When Co1 Ni4 Si10 [I4/m, No. 87] is calculated with SevenNet-l3i5 (machine-learned potential), the volume is 13.2 Å³ per atom.
When Lu1 Ni2 Ru4 Y5 [I4/mmm, No. 139] is calculated with r2SCAN meta-GGA, the volume is 19.2 Å³ per atom.